Simulation summary

HfNbC2 (P4/mmm) | PBE | bulk modulus B 270 GPa
In2GeHfO7 (Cm) | MACE-MPA-0+D3(BJ) (machine-learned potential) | bulk modulus B 109 GPa
In4Ga3P7 (R3m) | PET-OMat-S (machine-learned potential) | cell volume per atom 24 Å³ per atom
tetragonal PdO | PBEsol | bulk modulus B 184 GPa
CsCl-type RuSi (Pm-3m), at 6 GPa | PBE (remark: doubtful) | near-Fermi-level density of states (DOS, window half-width ≈ 0.2 eV) 0.114 states/eV per atom
ordered Sc0.25Al0.75N (Pm) | GW (G0W0 from PBE) | computed smallest valence-to-conduction band gap at the same k-point 4.927 eV
NaCu3S2 (C2/m) | PBEsol | bulk modulus B 52 GPa
ZrSiO4 (F-43m) | LAK | ΔH_f -3.3 eV atom⁻¹; vs measured: ZrSiO4 (zircon, I41/amd): formation enthalpy -2033.4 kJ/mol